Calculated properties

PET-MAD-S 1.6 (machine-learned potential) predicts that monoclinic GaZnAgSe3 in Cm has a modulus of rigidity (Hill average) of 20.54 GPa, a Young's modulus (Voigt–Reuss–Hill average) of 54.83 GPa, a Poisson's ratio (Voigt–Reuss–Hill average) of 0.335, an aggregate compressional wave velocity VP of 3.880 km s⁻¹, a transverse acoustic velocity vT in polycrystalline form of 1.933 km s⁻¹ and a Debye temperature ΘD from the average sound velocity of 223.3 K.

optPBE-vdW predicts that hexagonal boron monoselenide in P6_3mc has a formation energy from the elements of 0.75 eV atom⁻¹.

r2SCAN predicts that orthorhombic AlInPSb in P222_1 has a lowest zone-center optical phonon frequency (negative if imaginary) of 53.01 cm-1.

PET-OMAD-S (machine-learned potential) gives tetragonal InAu2Pd in I-4m2 a modulus of rigidity (Hill average) of 27.97 GPa, a Young's modulus (Voigt–Reuss–Hill average) of 78.89 GPa, a relative energy vs. the P4/mmm polymorph of 4.11 meV per atom, a Poisson's ratio (Voigt–Reuss–Hill average) of 0.410, an aggregate compressional wave velocity VP of 3.494 km s⁻¹ and a transverse acoustic velocity vT in polycrystalline form of 1.363 km s⁻¹.